{"formula": "VSi2", "sg": "P6222", "case": "C40 structure, in shear on (11-21) along [-12-1-3], other stresses relaxed", "xc": "DFT-r2SCAN", "interatomic distance of the most elongated V-Si neighbor pair at 0% applied shear strain [angstrom]": 2.600, "interatomic distance of the most elongated V-Si neighbor pair at 1.4% applied shear strain [angstrom]": 2.615, "interatomic distance of the most elongated V-Si neighbor pair at 3.5% applied shear strain [angstrom]": 2.640, "interatomic distance of the most elongated V-Si neighbor pair at 7% applied shear strain [angstrom]": 2.688, "interatomic distance of the most elongated V-Si neighbor pair at 10.5% applied shear strain [angstrom]": 2.743, "interatomic distance of the most elongated V-Si neighbor pair at 14% applied shear strain [angstrom]": 2.809}